formula & space group & method & computed energy band gap [eV] \\
\hline
ZnAu2O4 & I41/amd & hybrid DFT (HSE06) & 2.49 \\
trigonal Nb$_3$SeBr$_3$Cl$_4$ & #156 & hybrid DFT (HSE06) & 1.67 \\